WTe2, S substituting for Te in a sheet, 1 in 24; revTPSS (remark: doubtful); valence band maximum below the vacuum level: 4.88 eV
MoSi2-type Ti2Pd (No. 139), Hf_Ti defect, site fraction 1/18; PET-MAD-S 1.6 (machine-learned potential); substitutional energy: 0.08 eV
YSc4AlN6 (Pmmm), Pb substituting for Sc (site 1 of 2), 1 in 8; DFT (r2SCAN); length of lattice vector a: 3.189 angstrom; length of lattice vector b: 4.614 angstrom; c: 9.718 angstrom; average distance from the dopant site to its 6 nearest neighbors: 2.488 angstrom; atomic volume change ΔΩ/Ω0: 3.165 %
Li3PTe4 (No. 31); DFT (r2SCAN) (remark: doubtful); ε∞ (isotropic average): 6.163; n_avg (long-wavelength limit, mean over directions): 2.483